First-principles data

Compound	Symmetry	Case	Method	Result
Pd$_{3}$Cu$_{5}$	Cmmm, orthorhombic	+1.6% uniaxial strain along [001]	r2SCAN	maximum first-shell Pd–neighbour separation r$_{max}$ 2.790 angstrom; average lateral strain -0.692 %
YPd	Cmcm	+1.2% uniaxial strain along [010]	r2SCAN	maximum first-shell Pd–neighbour separation r$_{max}$ 3.000 angstrom; average lateral strain -0.423 %
WPd$_{2}$	Immm, orthorhombic	+2% biaxial strain in the (001) plane	r2SCAN	maximum first-shell Pd–neighbour separation r$_{max}$ 2.807 angstrom; (001) out-of-plane strain -1.317 %